Formula	System	Method	Remark	Result
W(110) (clean surface)	reaction SiH2I2 → SiH2I* + I* at a full inhibitor layer of butanethiol (bound by BuSH → C4H9* + S* + ½ H2; 2.7 per nm²), surface cell area 1.48 nm², p = 10 Pa	transition-state theory on optB88-vdW//r2SCAN+rVV10	not checked against measurements; from a constrained structure, not a true saddle; other bonds change too; the inhibitors move aside, over an unknown barrier; the top may be a constrained point on the way into the layer; with estimated vibrations	log10 of the rate constant of the reverse reaction in s⁻¹ at 400 °C -12.7
OH-terminated amorphous HfO2 (6.7 OH nm⁻²)	reaction [C6H13S]* + HfCp(NMe2)3 → NMe2* + [C6H13S]Hf(C5H5)(NMe2)2 (HfCp(NMe2)3 = (cyclopentadienyl)tris(dimethylamido)hafnium) at a full inhibitor layer of hexanethiol (bound by HexSH + OH* → C6H13S* + H2O; 4.2 per nm²), surface cell area 1.19 nm², p = 10 Pa	transition-state theory on r2SCAN+rVV10	not checked against measurements; a higher saddle may lie on the way; from a constrained structure, not a true saddle; in the adsorbed product the ligand only bridges to the surface; one patch of a glass that a learned potential made; other bonds change too; with estimated vibrations	log10 of the rate constant of the reverse reaction in s⁻¹ at 250 °C 10.7
amorphous Al2O3 with 7.2 OH per nm²	reaction O-H* + HfCpCl3 → O-Hf(C5H5)Cl2* + HCl (HfCpCl3 = trichloro(cyclopentadienyl)hafnium), 1.11 nm² cell, gas at 10 Pa	transition-state theory on HSE06-D3(BJ)//r2SCAN+rVV10	r2SCAN+rVV10 missed its lab check on sticking probabilities; a higher saddle may lie on the way; a lower path may exist; one patch of a glass that a learned potential made; other bonds change too; the slab has a lower form; with estimated vibrations	log10 of the rate constant of the reverse reaction in s⁻¹ at 250 °C 9.9; log10 of the reaction probability per surface collision at 250 °C 0.0
Ru(0001) (clean surface)	reaction RuO4 → RuO3* + O* at a full inhibitor layer of butyl(dimethylamino)dimethylsilane (bound by SiMe2(nBu)(NMe2) → SiC8H20N* + ½ H2; 1.9 per nm²), less one molecule per cell,, surface cell area 1.57 nm², p = 10 Pa	transition-state theory on rev-vdW-DF2//r2SCAN+rVV10	not checked against measurements; an unconfirmed saddle; its electronic state is in doubt; with estimated vibrations	log10 of the rate constant of the reverse reaction in s⁻¹ at 250 °C 11.4